DFT-r2SCAN gives Ca-doped polar orthorhombic HfO2 (Pca2₁) with Ca on 6.25% of cation sites and charge-compensating vacancies on 3.12% of O sites (in-plane cell vectors of the polar phase's (111) plane scaled by +2% biaxial strain, own orientation of lowest energy, one special quasi-random Hf30Ca2O62 cell) (remark: not checked against measurements) a film energy relative to the polar orthorhombic phase (Pca2_1) film of 0.0 meV per formula unit. optB88-vdW//rev-vdW-DF2 gives SiI3OH* → SiI3* + OH* on the Si-terminated (10-11) surface of hexagonal MoSi2 (remark: not checked against measurements; the surface itself rearranges; an adsorbate has partly split) an energy of reaction with all species adsorbed separately of -0.97 eV. rev-vdW-DF2 gives N2H4* → NH2NH* + H* on Ru(10-15) with 1.2 chd per nm² (1.69 nm² cell, chd: 1,3-cyclohexadiene) (remark: this method missed its lab check on clean surfaces' barriers) an energy barrier for the surface reaction from the adsorbed initial state of 0.66 eV and a reverse barrier referenced to the products adsorbed separately of 1.46 eV. DFT-r2SCAN gives an O atom (bonded to 2 In and 2 Zn; 3.39 Å from the defect) at interstitial H (charge +1; as a hydroxyl; nearest metals In at 2.6 Å, In at 2.7 Å, In at 3.0 Å, In at 3.1 Å and In at 3.1 Å) in amorphous In-Zn oxide (In:Zn = 2:1) (remark: such values missed their lab check; a learned potential made the glass; includes a lasting rearrangement of the glass; the sign means little, as η is near 1) a ¹⁷O NMR quadrupolar coupling parameter C_Q of -2.45 MHz and a ηQ of 0.94. HSE06 on r2SCAN+rVV10 geometries predicts that perovskite SrZrO3 with 6 Hf for Zr in 8 formula units (one quasi-random cell, stress-free, space group P21/m) (remark: not checked against measurements) has a theoretical electronic band gap of 5.7 eV. transition-state theory on RPBE with r2SCAN+rVV10's prefactor predicts that an isolated Zr adatom on Cu(110) (remark: the same calculation in r2SCAN+rVV10 missed its lab check on barriers; the adatom is metastable, as it's lower once it enters or rearranges the surface; the prefactor is assumed, and may be tenfold off; only a scale, as the barrier is under 3 kT) has an atomic exchange rate per path, adatom with surface atom, at 25 °C of 7.3e+11 s⁻¹, an atomic exchange rate per path, adatom with surface atom, at 100 °C of 8.7e+11 s⁻¹, an atomic exchange rate per path, adatom with surface atom, at 250 °C of 1.1e+12 s⁻¹ and an atomic exchange rate per path, adatom with surface atom, at 400 °C of 1.2e+12 s⁻¹. r2SCAN+rVV10 predicts that the etch step CHF3(g) → CF2 (on 1 C and 1 Si) + F (on 1 Si) + H (on 1 C) (CHF3 breaking its C-F bond) on bare 4H-SiC(11-20) (1.07 nm² surface cell) has a ΔZPE_ads (before reaction) of 0.01 eV and a ΔZPE of reaction (separated reactants → product) of -0.02 eV. DFT-r2SCAN predicts that Be_i migration in hafnium diboride (HfB2) [P6/mmm, hexagonal] has a Be magnetic moment in the lowest-energy configuration of 0 μ_B, a defect-induced volume change upon relaxation, lowest-energy state of 16.3 Å^3 and a minimum Be-B distance in the ground state of 1.92 Å. HSE06 on r2SCAN geometries predicts that an O atom (neighbours Zn at 1.87 Å (which has 4 O), In at 2.04 Å (5 O), In at 2.16 Å (6 O); 2.88 Å from the defect) at an O vacancy holding one H (charge -1; as H on metal; the missing O was bonded to 3 In and 1 Ga; nearest metals In at 2.2 Å, In at 2.6 Å, Ga at 2.7 Å, In at 2.8 Å and In at 3.3 Å) in amorphous In-Ga-Zn-O (In:Ga:Zn = 5:1:6) (remark: such values missed their lab check; a learned potential made the glass; it may ionize in a larger cell; metals trap two of the electrons, and in HSE06 such forms are almost never as stable as charge +1; the sign means little, as η is near 1) has a ¹⁷O NMR quadrupolar coupling parameter C_Q of 3.57 MHz and a ηQ of 0.96. ωB97M-V/SMD//B3LYP-D4 with no outer waters gives [Fe(NO3)2(H2O)3] in water (pentagonal bipyramidal, quintet, ligand bound by 4 O; ligand, in any protonation state: nitrate) a HOMO energy of -8.827 eV, an E_LUMO (possibly a diffuse state) of 0.495 eV, a continuum solvation energy of -155.2 kJ mol⁻¹ and a molecular dipole moment of 13.19 D. PBEsol (partly with r2SCAN force constants) + T-matrix and Boltzmann transport gives the point defect Ag_Al in 2H-aluminium nitride (q = +1, S = 3/2, n_def = 1×10²⁰ cm⁻³, without phonon–carrier scattering, orientational average) (remark: the same calculation in r2SCAN missed its lab check on dopants that give free carriers; the defect's scattering is probably a little low; leaves out scattering by the defect's spin or reorientation; from a small supercell, whose images affect the defect strongly) a reduction in lattice thermal conductivity at 300 K of 64 % and an increase in inverse thermal conductivity at 300 K of 5.7 m K/kW. transition-state theory on r2SCAN+rVV10 gives the etch step (*C)2(*CF)CF + F(g) → (*C)2CF2 + *CF• (F• breaking the C-C dimer bond) on diamond(100)-(2×1) with F on both atoms of every dimer, one each (1.01 nm² surface cell) (remark: this method missed its lab check on barriers; semilocal DFT tends to lower or remove radicals' barriers) a log10 of the rate per vacant site in s⁻¹ for barrier crossing from the gas phase, 1 Torr and 25 °C of -32.9, a log10 of the rate per vacant site in s⁻¹ for barrier crossing from the gas phase, 1 Torr and 250 °C of -17.2, a log10 of the rate per vacant site in s⁻¹ for barrier crossing from the gas phase, 1 Torr and 600 °C of -8.8 and a log10 of the unimolecular rate constant in s⁻¹ at 25 °C, adsorbed state to transition state of -27.0. DFT-r2SCAN predicts that an O atom (bonded to 2 Ga and 1 Zn; to 2 Ga without the defect; 3.16 Å from the defect) at interstitial H (charge -1; as H on metal; nearest metals Ga at 1.5 Å, Zn at 2.3 Å, Ga at 3.1 Å, Ga at 3.2 Å and Ga at 3.2 Å) in amorphous In-Ga-Zn-O (In:Ga:Zn = 1:2:1) (remark: such values missed their lab check; a learned potential made the glass; usually not the lowest form at this charge) has a ¹⁷O NMR quadrupolar coupling parameter C_Q of -4.98 MHz and a ηQ of 0.78. optB88-vdW//rev-vdW-DF2 predicts that cyclo[CCH2CH2CHCHCH2CH2CH] on Ir(211) at a preadsorbed O coverage of 3.7 nm⁻² (surface cell area 1.09 nm²) (remark: the same calculation in rev-vdW-DF2 missed its lab check on clean surfaces) has a reaction energy of formation from gaseous CH4 and gaseous H2 of 6.45 eV and an adsorption energy penalty vs. the clean surface (positive = weaker binding) of 1.04 eV. DFT-r2SCAN predicts that Sb at the coincidence interface of Mo(110) with β-Si3N4(0001) (one solute atom per 1.05 nm², matched at 15:2 surface cells, rotated by 19.5°, Si3N4 strained by 3.6% and 1.5%) (remark: not checked against measurements; an idealized interface, with no sites tried inside the Si3N4; the fracture surfaces are metastable; the parted face has a broken bond, near which the guest sits; includes a transfer of charge that parted faces wouldn't have) has a fracture-surface segregation energy of a solute from a substitutional site in bulk Mo to the Si3N4 fracture surface, negative if bound of -2.77 eV. rev-vdW-DF2 gives Ta adatom on monolayer WSe2, biaxial tensile strain ε = 1.5%, single-adatom limit (remark: the same calculation in r2SCAN+rVV10 missed its lab check on metal adatoms; a closer site of lower spin may have been missed; the adatom is metastable, as it's lower once it enters or rearranges the surface) an E_ads (vs. isolated atom, negative = bound) of -1.903 eV.